Computed values

According to r2SCAN, an O atom (of a hydroxyl; neighbours In at 2.19 Å (which has 5 O), In at 2.19 Å (6 O), In at 2.30 Å (5 O); H at 0.974 Å; 0.97 Å from the defect) at an O vacancy holding two H (charge +2; as one H on metal and a hydroxyl; the missing O was bonded to 2 In and 1 Zn; nearest metals In at 2.1 Å, Zn at 2.1 Å, In at 2.2 Å, Ga at 2.9 Å and Zn at 3.4 Å) in a-InGaZnO$_{4}$ model prepared by cooling at 3 K/ps (remark: not checked against measurements; a learned potential made the glass; without the cell's charged background, about 0.2 eV higher per unit of positive charge; with the core hole its sign may differ) has an O 1s BE shift (initial state only) vs. mean O BE of the defect-free film of 1.02 eV and an O 1s BE shift (initial state only, same atom, defective minus pristine) of 1.72 eV.